Computed values

compound, space group, case, theory, remark, result
Fe2Te, P-3m1, "sheet, 1 layer", PBEsol+DMFT, -, largest lasting moment of a d shell in the paramagnet 2.088 μB; largest instantaneous moment of a d shell 2.474 μB
CdHg₂Te₃ (cadmium mercury telluride), "F222, no. 22", -, GGA-PBEsol, -, formation energy -0.06 eV/atom
ScPbIO₆, "P312, no. 149", -, HSE, -, calculated smallest direct gap 3.324 eV; hole mass (harmonic mean over directions) 0.665 m_e
BaSr₂RuSb₂O₆, "P3m1, no. 156", -, BLYP, -, density of states within about 0.4 eV of the Fermi level 0.346 states/eV per atom
Sn₂Ge₂STe₃, "Pm, no. 6", "neutral v_Te center (next to 1 Ge and 2 Sn), 32-atom supercell, referenced to the pure elements", LDA, doubtful: it includes the strain energy of another functional's geometry, formation energy 1.85 eV
Fe7GaAl4, P-3m1, "(10-10) surface, 7.0 Å film", HISS, "doubtful: the cells may differ in a second way, such as a distortion that only some of them made, so their differences needn't come from the stated change", density of states within about 0.2 eV of the Fermi level 0.191 states/eV per atom; spin polarisation near the Fermi level 22.65 %; largest spin moment on one atom 3.183 μB
orthorhombic tungsten semicarbide, -, "Cr_W center, 1/16 substitution", r2SCAN+rVV10, -, density of states within about 0.4 eV of the Fermi level 0.496 states/eV per atom
Hf₄NbCN₄, "R3m, no. 160", "neutral Hᵢ center, 30-atom supercell, referenced to the pure elements", r2SCAN+SOC, doubtful: it includes the strain energy of another functional's geometry, formation energy 1.41 eV
nickel stannate(0001) surface, "R-3, no. 148", 9.2 Å thick, GGA-PBEsol, -, work function 4.99 eV
YTaN₂ (yttrium tantalum nitride), "R-3m, no. 166", "(10-10) surface, 4.6 Å thick", r2SCAN+SOC, doubtful: it includes the strain energy of another functional's geometry, surface energy 2.16 J/m2
Fe-Pt-Pd-Ni compound Fe₄PtPd₂Ni₃, "P4mm, no. 99", -, GGA-PBEsol, -, bulk modulus 214 GPa
HfZrBiSb (hafnium zirconium bismuth antimonide), "P-3m1, no. 164", "(11-20) surface, 8.2 Å thick", GGA-PBEsol, -, surface energy 1.15 J/m2
Hf-Nb-Zn compound Hf₂Nb₂Zn, "I4/mmm, no. 139", -, GGA-PBEsol, -, formation energy -0.11 eV/atom
Ca-Cu-In-Ga compound Ca₂Cu₃InGa₄, "P-4m2, no. 115", -, GGA-PBEsol, -, density of states within about 0.4 eV of the Fermi level 0.415 states/eV per atom
spinel zinc gallate, -, "Sc_Ga center, 1/8 substitution", PET-OMat-S (machine-learned potential), -, substitution energy -3.70 eV
cubic titanium trialuminide, -, "Ag_Ti center, 1/8 substitution", BEEF-vdW, -, substitution energy 2.08 eV
BiSbGeO5, Cm, -, GGA-PBEsol, doubtful, hole mass (harmonic mean over directions) 3.017 m_e
BaMg₂Si₂ (barium magnesium silicide), "I4/mmm, no. 139", "(100) surface, 11.5 Å thick", MVS, -, work function 3.18 eV
SnSi6C7, R3, "N substituting for C (next to 3 Si), 14.3% N", r²SCAN, -, lattice constant a 8.260 Å; lattice constant c 7.703 Å; mean distance from the doped site to its 3 nearest neighbours 1.858 Å; change in volume per atom -1.593 %
δ-Pd₂Al₃, "P-3m1, no. 164", "Li_Pd center, 1/18 substitution", r²SCAN, -, lattice constant a 4.222 Å; lattice constant c 5.157 Å; mean distance from the doped site to its 11 nearest neighbours 2.687 Å; change in volume per atom 0.137 %
Pd-Au-Ag compound Pd₆AuAg, "P4/mmm, no. 123", "Pt_Pd center (next to 4 Ag and 8 Pd), 1/24 substitution", HSE, -, density of states within about 0.4 eV of the Fermi level 0.730 states/eV per atom
WMo₄S₄Se₆, "Cm, no. 8", -, rVV10, -, hole mass (harmonic mean over directions) 0.884 m_e; shear modulus (Hill average) 32.21 GPa; Young's modulus (Hill average) 79.88 GPa; Poisson's ratio (Hill average) 0.240
CsRbAgSb (cesium rubidium silver antimonide), "P2₁/m, no. 11", "neutral v_Ag center, 32-atom supercell, referenced to the pure elements", GGA-PBEsol, -, formation energy 0.98 eV
Y-Mn-Ga compound Y₂MnGa₃, "P6₃/mmc, no. 194", -, optB88-vdW, -, magnetic moment 0.45 μB/atom